{"compound": "LiSrH2Br", "space_group": "P4mm", "method": "r2SCAN meta-GGA", "ω_max(Γ) without LO-TO splitting [cm^-1]": 996, "strongest IR peak wavenumber [cm^-1]": 636, "strength of the most intense infrared absorption line normalised to the summed strength of all lines [%]": 54, "integrated intensity of the strongest infrared band [km/mol per formula unit]": 3036, "total integrated infrared absorption intensity per unit volume [km/mol per Å³]": 57.45}
{"compound": "ScTeI", "space_group": "Pmmn", "method": "vdW-DF3-opt2", "mass density [g/cm^3]": 5.05, "formation energy with respect to competing phases [meV atom⁻¹]": 8}